DFT results

EAM (force field) predicts that tetragonal intermetallic Au₃Cu₂ [I4/mmm] has a bulk modulus K of 195 GPa. PET-MAD-S 1.6 (machine-learned potential) gives tetragonal intermetallic V₂TiGa₂ [P4/mbm] a bulk modulus K of 147 GPa. PBEsol predicts that cubic intermetallic IrCo₂Ga [F4̄3m] has a bulk modulus K of 233 GPa. PET-OMat-S (machine-learned potential) predicts that tetragonal Na₄K₂RbCsSe₄ [I4mm] has a bulk modulus K of 19 GPa. PBEsol gives La2AuSb4 [P-4m2] a bulk modulus K of 68 GPa. PBEsol gives orthorhombic Mg₂CdZnO₄ (magnesium cadmium zinc oxide) [Cmmm] a bulk modulus K of 162 GPa. MACE-MPA-0 (machine-learned potential) gives monoclinic intermetallic FeCu₂Co₂Pt₄ [Cm] a bulk modulus K of 199 GPa. PET-OMAD-S (machine-learned potential) predicts that Ti3WRu2 [P4/mmm] has a bulk modulus K of 198 GPa. HSE06 gives trigonal Y₂ScAg₃S₆ (yttrium scandium silver sulfide) [P31m] a bulk modulus K of 64 GPa. PET-OMat-S (machine-learned potential) predicts that TaWNb2Co6Al6 [I4mm] has a bulk modulus K of 155 GPa. PET-OMat-S (machine-learned potential) predicts that tetragonal intermetallic Pt₄Pd₄Zn [I4/mmm] has a bulk modulus K of 191 GPa. MACE-MPA-0 (machine-learned potential) predicts that trigonal ZnMgSrSb₂O₈ [P3] has a bulk modulus K of 64 GPa. EAM (force field) gives monoclinic intermetallic FeCoPd₄Ni₁₀ [C2/m] a bulk modulus K of 159 GPa. r2SCAN predicts that Mn3CuIn4 [I4/mmm] (remark: not the ground state; doubtful) has a bulk modulus K of 56 GPa. HSE06 gives tetragonal intermetallic MgYScPd₃ [I4/mmm] a bulk modulus K of 98 GPa. PET-OMat-S (machine-learned potential) gives trigonal ScHf₂N₃ (scandium hafnium nitride) [P3̄m1] a bulk modulus K of 233 GPa. PET-OMAD-S (machine-learned potential) gives tetragonal Zr₂TaGe₂ (zirconium tantalum germanide) [P4/mbm] a bulk modulus K of 140 GPa. MACE-MPA-0 (machine-learned potential) gives monoclinic Cu₂SrBa₃Si₄O₁₄ [Cm] a bulk modulus K of 80 GPa. r2SCAN predicts that tetragonal intermetallic PdCoIn₄ [P4/mmm] has a bulk modulus K of 94 GPa. PBEsol gives tetragonal Ga₆AlN₇ (gallium aluminum nitride) [I4̄m2] a bulk modulus K of 190 GPa. Stillinger-Weber (force field) predicts that Zn2Cd4S5Se [P1] has a bulk modulus K of 65 GPa. PBEsol predicts that tetragonal In₂AsSb [I4̄2d] has a bulk modulus K of 49 GPa. MACE-MPA-0+D3(BJ) (machine-learned potential) gives monoclinic Hf₃Zr₂Se₁₀ (hafnium zirconium selenide) [C2/m] a bulk modulus K of 30 GPa. PBEsol gives RuAsSe [P21] a bulk modulus K of 154 GPa. PBEsol gives La2Pd6SnGe [C2/m] a bulk modulus K of 73 GPa. r2SCAN gives Sr2Ca3Bi2O2 [P-4m2] a bulk modulus K of 51 GPa. r2SCAN gives orthorhombic NbRhAs (niobium rhodium arsenide) [Pnma] a bulk modulus K of 216 GPa. MACE-MPA-0 (machine-learned potential) predicts that Au3InGaSb [P21/m] has a bulk modulus K of 70 GPa. PBEsol gives orthorhombic intermetallic La₂AgCu [Pmn2₁] a bulk modulus K of 56 GPa. PET-OMat-S (machine-learned potential) gives orthorhombic GaAlCoIr₂HfTi₂ [I2₁2₁2₁] (remark: doubtful: it relaxed to a cell whose proportions differ from the given one's by over 8%) a bulk modulus K of 163 GPa. PET-OMAD-S (machine-learned potential) gives monoclinic MgPb₇S₈ (magnesium lead sulfide) [C2/m] a bulk modulus K of 52 GPa. SevenNet-0 (machine-learned potential) gives orthorhombic Be₄Fe₃RuSi₄ (beryllium iron ruthenium silicide) [Imm2] a bulk modulus K of 197 GPa.